Calculated properties

compound	space group	system	method	remark	result
reactant complex of the gas-phase protolysis Ta((CH3)3CN)(N(CH3)2)3 + HCOOH → Ta((CH3)3CN)(N(CH3)2)2(HCOO) + HN(CH3)2	-	total electron spin 0	ωB97X-D3(BJ)	-	Ta-N distance (bond that the reaction breaks) 2.08 Å; Ta-N Mayer bond order (bond that the reaction breaks) 0.77; H-O distance (bond that the reaction breaks) 1.04 Å; H-O Mayer bond order (bond that the reaction breaks) 0.79; Ta-O distance (bond that the reaction forms) 3.93 Å; Ta-O Mayer bond order (bond that the reaction forms) 0.02
α-cristobalite SiO2(101) with 4.9 single silanols per nm²	-	band of the antisymmetric C-H stretch of CH3 bonded to C (2 modes per cell) at the reacting site before the step O-Hf(NEtMe)(OH)2* + H2O → O-Hf(OH)3* + HNEtMe (earlier: Hf(NEtMe)4 binds at O-H and loses NEtMe as HNEtMe, then H2O replaces the grafted group's NEtMe with OH, releasing HNEtMe (twice)), 1.6 nm² cell	rev-vdW-DF2	-	mean length of the stretching bonds 1.102 Å
hydroxylated (001)-oriented monoclinic HfO2 surface with 7.6 × 10¹⁴ bridging OH/cm²	-	band of the bend of OH bonded to two Hf (mixed with the antisymmetric Hf-O stretch of O bonded to three Hf; the 3rd highest in wavenumber of 4 such; 2 modes per cell) at the reacting site after the step O-H* + O-HfCl3* → (O)2HfCl2* + HCl (earlier: HfCl4 binds at O-H and loses Cl as HCl; one surface proton had also moved), cell area 1.1 nm²	r2SCAN+rVV10	such values missed their lab check in r2SCAN+rVV10; the product may have lower forms	harmonic wavenumber of the band's lowest mode 726 cm-1; harmonic wavenumber of the band's highest mode 741 cm-1
Mo(110) (clean)	-	band of the Al-C stretch of CH3 bonded to Al (one mode per cell) at the reacting site after the step AlHMe2 → AlMe2* + H*, cell area 1.1 nm²	rev-vdW-DF2	not checked against measurements; the product may have lower forms	infrared intensity (per cell, field normal to the surface) 7.6 km/mol
TiN(001)/m-HfO2(010)/TiN(001) (+7.5 O/nm²)	-	Hf atom (bonded to 6 O at 1.94 to 2.23 Å; 2.9 Å from the defect's centre; 3.0 Å into the monoclinic HfO2(010) from the electrode's outer plane) at H on O's site (2.0 Å into the monoclinic HfO2(010) from the electrode's outer plane) in a stack	r2SCAN ΔSCF	atoms' shifts narrowly missed their lab check; one small model of the interface; includes a wider rearrangement of the stack; atoms move off their sites; the oxide's binding energies are probably too high	difference of the Hf 4f binding energy from that of gaseous HfF4 (the solid's counted from the Fermi level, and the gas's from the vacuum level) -8.90 eV
the reaction RuCl2(CO)3* → RuCl2(CO)2* + CO* on Al/Ru-terminated RuAl(110)	-	-	RPBE//rev-vdW-DF2	the barrier may be too low, as DFT didn't follow the whole path; it probably has a faster way to split	activation barrier from the adsorbed reactant 0.25 eV; energy of the transition state relative to the gas-phase reactant -2.45 eV
hexagonal Pd2Si	#189	Cl_i defect, p(Cl2) = 1 bar, compound formation neglected	r2SCAN+rVV10 on rescaled r2SCAN geometries	not checked against measurements	log10 of the solubility in Cl atoms per host atom (100 °C) -33.4; log10 of the solubility in Cl atoms per host atom (400 °C) -20.6; log10 of the solubility in Cl atoms per host atom (800 °C) -14.6
wurtzite GaN	#186	Li_Ga–Ca_Ga, charge -2, spin 1/2, about Cs symmetry, nucleus: N with 3 Ga at 1.88 to 1.89 Å and 1 Li at 2.00 Å, 3.11 Å from the atom with the most spin, mean of 2 alike	HSE	-	principal ¹⁴N hyperfine value (smallest in size) 1.25 MHz; principal ¹⁴N hyperfine value (middle in size) 1.29 MHz; principal ¹⁴N hyperfine value (largest in size) 4.79 MHz; core-polarization part of the isotropic ¹⁴N hyperfine coupling -1.00 MHz
reaction N2H4* → 2 NH2* on Ru(0001) precovered with 2.9 tmm per nm²	-	1.02 nm² cell, tmm: trimethylenemethane	r2SCAN+rVV10//rev-vdW-DF2	the same calculation in rev-vdW-DF2 missed its lab check on clean surfaces' barriers; any barrier to entering the layer is left out	energy of the transition state relative to the gas-phase reactant -0.45 eV
rutile SnO2	-	Zn_Sn–N_O, charge 0, spin 1/2, about C1 symmetry, nucleus: Sn with 6 O at 2.00 to 2.09 Å, 4.67 Å from the atom with the most spin	DD-PBE0 on HSE06 geometries	the isotropic part lacks core polarization	isotropic ¹¹⁹Sn hyperfine coupling a 16.8 MHz; axial ¹¹⁹Sn hyperfine coupling b (A∥ = a + 2b) -0.31 MHz
cubic SiC	#216	O substituting for Si at an intrinsic stacking fault (ISF) on (111), defect charge of 0	r2SCAN (VASP)	-	Bader charge of O (on the site nearest the fault plane) -0.7 e; shortest O-C distance (on the site nearest the fault plane) 1.586 Å; displacement of O off its site (on the site nearest the fault plane) 0.37 Å; Bader charge of O (far from the fault) -0.7 e; shortest O-C distance (far from the fault) 1.600 Å; displacement of O off its site (far from the fault) 0.40 Å
TiN	#225	ordered alloy with hafnium at a site fraction x = 1/8 on the titanium sublattice, neutral Ti7HfN8 cell of symmetry Fm-3m, in tension along [100], other stresses relaxed	RPBE	not checked against measurements; earlier instabilities weren't tested; the pure host has one before its peak	ideal tensile strength (first peak of the true stress) 27.4 GPa; engineering tensile strain at the peak stress 12.5 %; change in the ideal tensile strength from the pure host's -3.2 %
second intermediate in the aqueous cleavage of the Si-N bond of Si(NH2)2(OH)-NH2 (a cluster model of silicon nitride) by HF with HCl	-	3 further explicit waters, etchant at 1 mol/L, its parts already together, associative path; at this point: adduct	ωB97M-V/SMD//B3LYP-D4	-	Si-N Wiberg bond order (bond to the leaving group) 0.46; intrinsic atomic orbital charge on the central Si 1.80 e; intrinsic atomic orbital charge on the leaving N -0.77 e
molybdenum substituted for silicon at the (011) twin boundary in MnP-structured NiSi	-	areal solute density 1.51 atoms/nm²	r2SCAN + Landauer transport	this method missed its lab check on pure metals' clean boundaries; the solute hardly binds there; the solute's site lies off the boundary plane; the solute changed the boundary's structure; may not be converged	specific resistance added to the clean boundary's 0.11 fΩ m²; specific resistance 1.95 fΩ m²; mean electron reflection probability 52.4 %; Landauer conductance per area 0.2683 ×10¹⁵ S/m²
gaseous TaO(OH)2	-	name: dihydroxooxotantalum	binary-encounter-Bethe (BEB) theory on G0W0 levels//ωB97X-D3(BJ)	not checked against measurements	total electron-impact ionization cross section at 10 eV 0.211 Å²; total electron-impact ionization cross section at 12 eV 0.475 Å²; total electron-impact ionization cross section at 15 eV 1.69 Å²; total electron-impact ionization cross section at 20 eV 3.86 Å²; total electron-impact ionization cross section at 30 eV 6.86 Å²; total electron-impact ionization cross section at 50 eV 9.52 Å²
monoclinic ZrO2	-	Y_Zr–Ge_Zr, charge 0, spin 1/2, about C1 symmetry, nucleus: O with 3 Zr at 2.06 to 2.15 Å, 2.76 Å from the atom with the most spin	r2SCAN on HSE06 geometries	a lower, rearranged state exists; in a test radical the isotropic part was over 25% off the all-electron value	isotropic ¹⁷O hyperfine coupling a -4.31 MHz; axial ¹⁷O hyperfine coupling b (A∥ = a + 2b) -3.73 MHz
short-circuited TiN(111)/ZrO2(001)/TiN(111) capacitor with a polar Pca2_1 film and Ti-terminated electrodes	-	8 cation planes thick, rock-salt TiN strained to fit the film, abrupt single-domain model, polarization counted from cubic fluorite, with 1/2 H added for each outermost cation at its top interface, polarized toward the top interface	LDA on r2SCAN+rVV10 geometries	not checked against measurements; includes any change in the interface's reconstruction	energy change from the stoichiometric interface (relative to H2 at 0 K, uncorrected) -1.18 eV per H added
two MoSSe layers sliding from AbA BcB to AbA CaC stacking, the top one Se-Mo-S and the bottom one S-Mo-Se from below	-	+2% equibiaxial strain, bottom-up stacking notation, uppercase anions	rev-vdW-DF2	the same calculation in r2SCAN+rVV10 missed its lab check; sensitive to the choice of valence shells	width of a shear domain wall (Frenkel-Kontorova model) 3.63 nm
the gas-phase dissociation Ni(allyl)(hfac) → Ni(hfac) + allyl	-	hfac: hexafluoroacetylacetonato	B2GP-PLYP-D3(BJ)//ωB97X-D3(BJ)	not checked against measurements	bond dissociation energy at 0 K 2.41 eV
fluorinated (0001)-oriented alpha-phase Al2O3, fluorine areal density 10.2×10¹⁴ cm⁻²	-	ligand transfer F* + SiCl3(CH3) → Cl* + SiFCl2(CH3), which hands Cl to a top Al atom (originally bonded to 2 O and 2 F), 1.37 nm² surface cell	transition-state theory on HSE06-D3(BJ)//r2SCAN+rVV10	r2SCAN+rVV10 missed its lab check on barriers; the barrier may be largely the molecule's release from another site; the starting site has a lower form	log10 of the rate of crossing the barrier in s⁻¹ (from the gas at 1 Torr, per free site, 150 °C) -0.4; log10 of the rate of crossing the barrier in s⁻¹ (from the gas at 1 Torr, per free site, 250 °C) -0.2; log10 of the rate of crossing the barrier in s⁻¹ (from the gas at 1 Torr, per free site, 350 °C) 0.0; log10 of the rate constant of crossing the barrier in s⁻¹ (from the adsorbed state, 150 °C) 5.6; log10 of the rate constant of crossing the barrier in s⁻¹ (from the adsorbed state, 250 °C) 6.8; log10 of the rate constant of crossing the barrier in s⁻¹ (from the adsorbed state, 350 °C) 7.7
bare cubic TaN(100), distorted	-	surface N atom (bonded to 4 Ta, and to Si of the adsorbate; 0.2 Å above the adsorbate-free surface's top heavy atom) beside intact adsorbed SiH(NMe2)3, coverage 0.65 per nm²	RPBE ΔSCF on r2SCAN+rVV10 geometries	its lab check passed, but had no case like this; the thin slab distorts; the surface is metastable, as it has a lower form; the slab is probably too thin, so it may be 0.4 eV off	core-level N 1s binding energy (from the Fermi level, calibrated to one measured line) 398.10 eV; core-level N 1s binding-energy shift (relative to the substrate's own line) -0.35 eV
NbCl5 + GeH4 → NbHCl4 + GeH3Cl ligand-exchange transition state in the gas phase	-	singlet PES	ωB97X-D3(BJ)	-	Ge-Cl distance (forming bond) 2.46 Å; Ge-Cl Mayer bond order (forming bond) 0.49
near-interface Si dangling bond with one Ge and two Si back-bonds under HfO2/SiO2 on Si-strained Si0.75Ge0.25(001)	-	0.4 Å into the Si0.75Ge0.25 from interface 1, the upper (001) face of Si0.75Ge0.25 against SiO2, total charge 0, reaction: Si• + HCl → Si-Cl + H	HSE	one path at one site in one model; an end point may not be fully relaxed; not checked against measurements	reaction energy from separated reactants to separated products 0.51 eV
Al replacing Mo at the coincidence interface between tetragonal MoSi2 (110) and β-phase Si3N4 (0001)	-	0.53 nm² of interface per solute atom, surface cell ratio 3:1, relative rotation 29.9°, residual Si3N4 strain 3.1% / 2.8%	GGA-PBEsol	the same calculation in r2SCAN missed its lab check; an idealized interface, with no sites tried inside the Si3N4; the fracture surfaces are metastable	Rice-Wang change in the work of separation per solute atom (negative if embrittling) (solute on the MoSi2 fracture surface) -0.08 eV
zinc-blende Si0.5Ge0.5	-	P_Si–B_Ge, an ordered alloy, charge 0, C3v symmetry, local vibrational mode: the 5th highest of 5, in a phonon gap	r²SCAN	-	share of the mode's kinetic energy (on a Si 2.12 Å from the defect's B, the 2nd highest in share of 3 such) 0.04; share of the mode's kinetic energy (on a Si 2.12 Å from the defect's B, the 3rd highest in share of 3 such) 0.04; angle of the motion from a ⟨111⟩ direction (for the defect's P) 0 degrees
gas-phase protolysis Rh(hfac)(CO)2 + HN(CH3)2 → Rh(N(CH3)2)(CO)2 + Hhfac	-	Hhfac: hexafluoroacetylacetone (enol), hfac: hexafluoroacetylacetonate	collision-limit rate theory on ωB97M-V//ωB97X-D3(BJ)	this method missed its lab check on rates; no saddle was found, and the real rate may be far lower	log10 of an upper bound on the rate constant in cm³ molecule⁻¹ s⁻¹ (100 °C, high-pressure limit) -30.4; log10 of an upper bound on the rate constant in cm³ molecule⁻¹ s⁻¹ (200 °C, high-pressure limit) -25.6; log10 of an upper bound on the rate constant in cm³ molecule⁻¹ s⁻¹ (300 °C, high-pressure limit) -22.5; log10 of an upper bound on the rate constant in cm³ molecule⁻¹ s⁻¹ (400 °C, high-pressure limit) -20.3
Pca2₁ HfO2 with Mg on 6.25% and Mo on 6.25% of the cation sites	-	zero pressure, single Hf28Mg2Mo2O64 SQS realization, uniform (no nucleation or domain walls) switching through the tetragonal phase	HSE06 on r2SCAN+rVV10 geometries	not checked against measurements; the tetragonal structure is distorted	switching barrier 39.4 meV per formula unit
SiO2/Si0.5Ge0.5(001) system with the in-plane lattice parameter fixed to that of Si	-	O atom (bonded to 2 Si at 1.62 to 1.65 Å with an angle of 132°; 3.1 Å from the defect's centre; 1.5 Å into the amorphous SiO2 from the interface) at a Si dangling bond (backed by two Si and one Ge, a centre of the Pb family) (charge 0; spin moment 1 μB; 0.9 Å into the Si0.5Ge0.5 from the interface) in a stack	r2SCAN ΔSCF on HSE06 geometries	atoms' shifts narrowly missed their lab check; one small model of the interface; the alloy is an ordered stand-in; the mean of any spin-split line	core-level O 1s binding-energy shift (relative to the same atom without the defect) -0.07 eV
second transition state in the aqueous cleavage of the Si-O bond of Si(OH)2F-OH by HF2⁻ with NH4⁺	-	3 further explicit waters, etchant at 1 mol/L, its parts already together, associative path; at this point: H transfer	ωB97M-V/SMD//B3LYP-D4	-	Si-O Wiberg bond order (bond to the leaving group) 0.60; intrinsic atomic orbital charge on the central Si 1.97 e; intrinsic atomic orbital charge on the leaving O -0.79 e
diamond cubic Si	#227	Sb_Si–As_Si, μ_tot(q = +1) = 1 μB, μ_tot(q = 0) = 0 μB	DD-r2SCAN	it has rearranged away from the named sites; the pair isn't bound at some charges	mass-weighted displacement ΔQ between the charge states (+1/0) 8.75 amu^½ Å; largest displacement of an atom between the charge states (+1/0) 0.88 Å
hexagonal MoC	#187	Bi_Mo defect, element-rich limits at μ_i = μ_i(pure element) or where a vacancy formation energy reaches zero, other compounds neglected	r²SCAN	not checked against measurements	solution energy (Mo-rich, Bi from bulk Bi) 7.82 eV; solution energy (C-rich, Bi from bulk Bi) 7.39 eV
gaseous CoI	-	name: cobalt monoiodide	binary-encounter-Bethe (BEB) theory on Hartree-Fock orbitals with an ωB97M-V threshold	not checked against measurements	electron-impact ionization rate coefficient (Maxwellian electrons, kT = 2 eV) 7.7e-16 m³/s